{"formula": "cubic rubidium hexachlorohafnate", "sg": "Fm-3m", "case": "on the lattice of Cs2HfCl6", "xc": "PET-OMat-S+D3(BJ) (machine-learned potential)", "remark": "without LO-TO splitting", "top optical phonon [cm⁻¹]": 321}
{"formula": "hexagonal WSSe", "sg": "P-6m2", "case": "+2.4% biaxial strain in the (0001) plane, other dimensions held", "xc": "r2SCAN+D3(BJ)", "energy relative to the unstrained cell [meV/atom]": 18.27, "mean in-plane stress, positive in tension [GPa]": 6.013}